Cs3KAg2F9 (P-3m1) was studied in r²SCAN, where its electron effective mass in the ab plane equals 3.9 m₀.
Within r²SCAN, ScRuH3 (Cmc21) is found to have an effective mass of electrons along the crystallographic a axis of 0.23 m₀, an electron effective mass along c of 4.6 m₀ and an electron effective mass along b of 14 m₀.
CeCaTl₂S₄ (P2/m, No. 10) was studied in r²SCAN+rVV10, where its electron effective mass along b equals 8.4 m₀ and its [101]-direction electron mass equals 22 m₀.
Within r²SCAN, Sn₂AlKF₈ (P1̄, No. 2) is found to have an electron m* at 16° relative to the c axis of 0.68 m₀, a m_e* (23° from [100]) of 1.4 m₀ and an effective mass of electrons (8° from the normal to the a–c plane) of 2.1 m₀.